When In (I4/mmm, #139) (body-centred tetragonal structure, in shear on (011) along [100], other stresses relaxed) is calculated with DFT-PBEsol (remark: in r2SCAN the structure is unstable, or nearly so, even before it's strained; so low a stress is rough, and there may be a later peak), the true stress in shear at 1.4% strain is 0.07 GPa, the true stress in shear at 2.4% strain is 0.11 GPa, the true stress in shear at 3% strain is 0.13 GPa and the true stress in shear at 3.5% strain is 0.14 GPa.